AlP3, (10-11) thin film, ~10 Å thick, outermost Al replaced by Ga / HSE06 hybrid DFT (remark: doubtful: this k-mesh is coarse for a metal) / electron affinity χ 4.38 eV
tetragonal Ga4Cu3La (P4/mmm, #123), neutral point defect Ga_Cu (8-fold site), 32-atom supercell, elemental reference states / HSE06 hybrid DFT (remark: doubtful: it includes the strain energy of another functional's geometry) / E_form 0.52 eV